Simulation summary

B_i in monoclinic hafnia (net spin 1 μB at charge 0 and 0 μB at charge -1) was studied in HISS (remark: one charge is never the lowest (negative U); such values missed their lab check), where its vertical electron photoionization energy of the defect in charge state -1 equals 2.77 eV.